Crystal & Space group & System & Method & Remark & Result \\
\hline
CsScBrCl₂ & P4/mmm, No. 123 & - & PET-MAD-S 1.6 (machine-learned potential) & doubtful: the cell and its end members may not have kept one structure & CsScBr₃–CsScCl₃ mixing energy (Pm3̄m endmembers as reference) 8.587 meV atom⁻¹ \\
NbMo3Se8 & Pmm2 & Te substituting for Se (site 3 of 4), 1 in 16 & DFT (PBE) & doubtful & DOS near EF (about ±0.4 eV) 0.281 states/eV per atom \\
Lu2SeS & P4/mmm & - & PBE+D3(BJ) & - & bulk modulus K 102 GPa \\
CdZnSe₂ (112̄0) surface & P3m1, No. 156 & slab thickness = 8.3 Å & PW91 & - & valence band maximum below the vacuum level 5.86 eV \\